* Sr2InAl (Amm2): r²SCAN resistivity times mean free path along worst axis 68.1 ×10⁻¹⁶ Ω m²
* Pa2Os2In (P4/mbm): r²SCAN resistivity times mean free path along worst axis 18.1 ×10⁻¹⁶ Ω m²
* SrCaAu₄Zn₂ (R-3m): r²SCAN resistivity times mean free path along worst axis 33.1 ×10⁻¹⁶ Ω m²
* VCo₄Pt (P6/mmm): r²SCAN resistivity times mean free path along worst axis 11.7 ×10⁻¹⁶ Ω m², spin polarisation of current 39 %
* TiCo₃Al₂ (Cmmm): r²SCAN resistivity times mean free path along worst axis 113 ×10⁻¹⁶ Ω m²
* PrCo₂Ge₂ (I4/mmm): r²SCAN resistivity times mean free path along worst axis 19.3 ×10⁻¹⁶ Ω m²
* ZrTiPd6 (P4/mmm): r²SCAN resistivity times mean free path along worst axis 69.6 ×10⁻¹⁶ Ω m²
* VNiPt (Imm2): r²SCAN resistivity times mean free path along worst axis 26.2 ×10⁻¹⁶ Ω m²